Q: What does transition-state theory on rev-vdW-DF2//r2SCAN+rVV10 give for the reaction O-[C3H9Si]* + SiH(NMe2)3 → O-SiH(NMe2)2* + [C3H9Si]NMe2 (SiH(NMe2)3 = tris(dimethylamino)silane) at a full inhibitor layer of (dimethylamino)trimethylsilane (bound by SiMe3(NMe2) + H* → SiC3H9* + C2H7N; 2.8 per nm²), less one molecule per cell, on amorphous SiO2 with 4.1 OH per nm² (1.45 nm² cell, gas at 10 Pa) (remark: not checked against measurements; one patch of a glass that a learned potential made; the slab has a lower form; with estimated vibrations)?
A: The base-10 logarithm of the unimolecular rate constant from the adsorbed state in s⁻¹ at 250 °C is -12.7.

Task: estimate the transition-state theory on optB88-vdW//r2SCAN+rVV10 result for the reaction MoOF4 → MoOF3* + F* at a full inhibitor layer of aniline (bound by aniline + OH* → C6H6N* + H2O; 4.5 per nm²) on a-Al$_{2}$O$_{3}$ with a surface OH coverage of 7.2 per nm² (at a gas pressure of 10 Pa, in a 1.11 nm² simulation cell) (remark: not checked against measurements; from a constrained structure, not a true saddle; one patch of a glass that a learned potential made; the slab has a lower form; the top may be a constrained point on the way into the layer; with estimated vibrations).
Answer: base-10 logarithm of the unimolecular rate constant from the adsorbed state in s⁻¹ at 400 °C 2.7

Task: estimate the transition-state theory on optB88-vdW//r2SCAN+rVV10 result for the reaction BuNH2 → C4H10N* + H* (by N-H scission; BuNH2 = butylamine) on bare Ru(0001) (1.01 nm² cell, gas at 10 Pa) (remark: r2SCAN+rVV10 missed its lab check on sticking probabilities; with estimated vibrations).
Answer: base-10 logarithm of the unimolecular rate constant from the adsorbed state in s⁻¹ at 250 °C 2.1

Q: What does transition-state theory on optB88-vdW//r2SCAN+rVV10 give for the reaction Ru(dmbd)(CO)3 → Ru(CO)3* + dmbd* (Ru(dmbd)(CO)3 = tricarbonyl(2,3-dimethylbutadiene)ruthenium) at a full inhibitor layer of acetylacetone (enol) (bound by Hacac → C5H7O2* + ½ H2; 3.4 per nm²) on clean TiN(100) (at a gas pressure of 10 Pa, in a 1.78 nm² simulation cell) (remark: not checked against measurements; from a constrained structure, not a true saddle; its electronic state is in doubt; with estimated vibrations)?
A: The base-10 logarithm of the unimolecular rate constant from the adsorbed state in s⁻¹ at 250 °C is -50.4.

Q: What does transition-state theory on ωB97M-V//r2SCAN+rVV10 give for the reaction [C2H2N3]* + Ru(EtCp)2 → EtCp* + [C2H2N3]Ru(EtCp) (Ru(EtCp)2 = bis(ethylcyclopentadienyl)ruthenium) at a full inhibitor layer of 1,2,4-triazole (bound by triazole + NH2* → C2H2N3* + NH3; 3.4 per nm²), less one molecule per cell, on NH$_{2}$/NH-terminated amorphous Si$_{3}$N$_{4}$ (4.3 NH$_{2}$/nm², 4.3 NH/nm²) (at a gas pressure of 10 Pa, in a 1.16 nm² simulation cell) (remark: not checked against measurements; from a constrained structure, not a true saddle; its edge-sharing tetrahedra may be unusually reactive; one patch of a glass that a learned potential made; the slab has a lower form; with estimated vibrations)?
A: The base-10 logarithm of the unimolecular rate constant from the adsorbed state in s⁻¹ at 250 °C is -44.3.

Task: estimate the transition-state theory on ωB97M-V//r2SCAN+rVV10 result for the reaction O-[C4H12NSi]* + HfCl4 → O-HfCl3* + [C4H12NSi]Cl at a full inhibitor layer of bis(dimethylamino)dimethylsilane (bound by SiMe2(NMe2)2 + H* → SiC4H12N* + C2H7N; 1.7 per nm²), less one molecule per cell, on a-HfO$_{2}$ with a surface OH coverage of 6.7 per nm² (at a gas pressure of 10 Pa, in a 1.19 nm² simulation cell) (remark: not checked against measurements; from a constrained structure, not a true saddle; one patch of a glass that a learned potential made; other bonds change too; with estimated vibrations).
Answer: base-10 logarithm of the unimolecular rate constant from the adsorbed state in s⁻¹ at 250 °C -5.6

Task: estimate the transition-state theory on optB88-vdW//r2SCAN+rVV10 result for the reaction [C5H7O2]* + Hf(NMe2)4 → NMe2* + [C5H7O2]Hf(NMe2)3* (Hf(NMe2)4 = tetrakis(dimethylamido)hafnium) at a full inhibitor layer of acetylacetone (enol) (bound by Hacac → C5H7O2* + ½ H2; 2.7 per nm²) on W(110) (clean surface) (at a gas pressure of 10 Pa, in a 1.48 nm² simulation cell) (remark: not checked against measurements; from a constrained structure, not a true saddle; with estimated vibrations).
Answer: base-10 logarithm of the unimolecular rate constant from the adsorbed state in s⁻¹ at 250 °C -20.3

Q: What does transition-state theory on rev-vdW-DF2//r2SCAN+rVV10 give for the reaction [C6H5O]* + MoCl5 → Cl* + [C6H5O]MoCl4* at a full inhibitor layer of phenol (bound by phenol → C6H5O* + ½ H2; 2.6 per nm²) on Mo(110) (clean surface) (at a gas pressure of 10 Pa, in a 1.54 nm² simulation cell) (remark: not checked against measurements; each molecule is taken to wait as the bound ion; the adsorbed precursor is ionized, so this holds only at about one per cell; with estimated vibrations)?
A: The base-10 logarithm of the unimolecular rate constant from the adsorbed state in s⁻¹ at 400 °C is 5.1.